Simulation summary

According to DFT (PBE), the (110) surface of LaTiSi2 (Pmn21) (10.1 Å film) has a surface energy per unit area of 1.0 J/m2.
According to DFT (PBE), a (100)-oriented Al2Cd surface (I4/mmm, tetragonal) (7.6 Å film) has a surface energy per unit area of 0.7 J/m2.
At the DFT (PBEsol) level, the (11-20) surface of AuCd (P-6m2) (9.1 Å film) shows a surface energy per unit area of 0.8 J/m2.
At the DFT (r2SCAN) level, a (110)-oriented Cd2V2O7 surface (C2/m, monoclinic) (16.6 Å film) shows a surface energy per unit area of 0.5 J/m2.
According to BKS (force field), a (110)-oriented SiO2 surface (I-4, tetragonal) (6.3 Å film) (remark: doubtful) has a surface energy per unit area of 2.5 J/m2. In the lab, SiO2 (amorphous) shows a mean surface energy of 0.27 J/m² (surface enthalpy).
According to r2SCAN+SOC, a (11-20)-oriented TaW2N3 surface (P-6m2, hexagonal) (7.3 Å film) (remark: doubtful: it includes the strain energy of another functional's geometry) has a surface energy per unit area of 2.2 J/m2.
According to DFT (r2SCAN), the (11-20) surface of Pb2SeTe (R-3m) (6.7 Å film) (remark: doubtful: it includes the strain energy of another functional's geometry) has a surface energy per unit area of 0.5 J/m2.
According to DFT (PBEsol), a (100)-oriented VCoB2 surface (I-4m2, tetragonal) (5.9 Å film) has a surface energy per unit area of 4.1 J/m2.
At the DFT (PBE) level, a (100)-oriented AgCuNiSn surface (Pmn2_1, orthorhombic) (4.5 Å film) shows a surface energy per unit area of 0.8 J/m2.
According to DFT (PBE), the (11-20) surface of NiAs-type ZrTe (P63/mmc) (5.6 Å film) has a surface energy per unit area of 0.8 J/m2.
At the DFT (PBEsol) level, the (100) surface of KHS (P21/m) (8.4 Å film) shows a surface energy per unit area of 0.2 J/m2.
At the vdW-DF-cx level, a (11-20)-oriented KCaCO3F surface (P-6m2, hexagonal) (10.3 Å film) shows a surface energy per unit area of 0.6 J/m2.
At the PET-OMAD-S+D3(BJ) (machine-learned potential) level, a (11-20)-oriented ordered In0.4Ga0.2Al0.4As surface (R3m, rhombohedral) (6.2 Å film) shows a surface energy per unit area of 0.9 J/m2.
At the MACE-MPA-0 (machine-learned potential) level, a (001)-oriented PbI2 surface (P4_2/mnm, tetragonal) (9.5 Å film) shows a surface energy per unit area of 0.1 J/m2.
According to DFT (PBEsol), a (110)-oriented chalcopyrite CuGaSe2 surface (9.9 Å film) has a surface energy per unit area of 0.4 J/m2.
According to DFT (PBE), a (001)-oriented ordered Hf0.6Zr0.4 surface (C2/m, monoclinic) (14.5 Å film) has a surface energy per unit area of 1.8 J/m2.
At the PET-OMAD-S (machine-learned potential) level, a (11-20)-oriented InAlNSb surface (P3m1, trigonal) (7.7 Å film) shows a surface energy per unit area of 0.2 J/m2.
At the PET-OMat-S (machine-learned potential) level, the (100) surface of ZrCoH3 (Cmcm) (7.1 Å film) shows a surface energy per unit area of 1.4 J/m2.
At the PET-OMAD-S (machine-learned potential) level, a (11-20)-oriented GeSnPCl surface (R3m, rhombohedral) (7.8 Å film) shows a surface energy per unit area of 0.4 J/m2.
According to DFT (PBE), a (10-10)-oriented GaN surface (11.2 Å film) has a surface energy per unit area of 1.6 J/m2.
According to MACE-MPA-0 (machine-learned potential), the (11-20) surface of AuInTe2 (P3m1) (4.5 Å film) has a surface energy per unit area of 0.2 J/m2.
At the PET-OMAD-S (machine-learned potential) level, a (001)-oriented AgCu6 surface (C2/m, monoclinic) (11.5 Å film) shows a surface energy per unit area of 2.1 J/m2.
At the SevenNet-0 (machine-learned potential) level, a (010)-oriented Na2ZnSnO4 surface (C2/m, monoclinic) (7.9 Å film) shows a surface energy per unit area of 1.1 J/m2.
At the SevenNet-l3i5 (machine-learned potential) level, a (110)-oriented Ir surface (16.3 Å film) shows a surface energy per unit area of 2.8 J/m2.
At the PW91 level, the (0001) surface of α-quartz GeO2 (P3121) (13.4 Å film) shows a surface energy per unit area of 0.7 J/m2.
At the DFT (PBE) level, a (11-20)-oriented Ta2Nb2C3 surface (R3m, rhombohedral) (7.8 Å film) (remark: doubtful: it includes the strain energy of another functional's geometry) shows a surface energy per unit area of 3.3 J/m2.
According to PBE+D3(BJ), a (11-20)-oriented In2NAs surface (P3m1, trigonal) (7.7 Å film) (remark: doubtful: it includes the strain energy of another functional's geometry) has a surface energy per unit area of 0.4 J/m2.
According to DFT (PBEsol), the (11-20) surface of TaNb3C4 (R-3m) (4.7 Å film) has a surface energy per unit area of 3.6 J/m2.
At the DFT (PBE) level, a (11-20)-oriented RbLaCl4 surface (R-3m, rhombohedral) (5.1 Å film) shows a surface energy per unit area of 0.1 J/m2.
According to r2SCAN+D3(BJ)-ATM, the (110) surface of K2NaAlF6 (Fm-3m) (5.7 Å film) has a surface energy per unit area of 0.7 J/m2.
According to DFT (PBE), a (110)-oriented CsRbSnBr6 surface (F-43m, cubic) (15.7 Å film) has a surface energy per unit area of 0.1 J/m2.
At the DFT (PBE) level, a (110)-oriented B2 FeAl surface (8.0 Å film) (remark: doubtful: it includes the strain energy of another functional's geometry) shows a surface energy per unit area of 1.9 J/m2.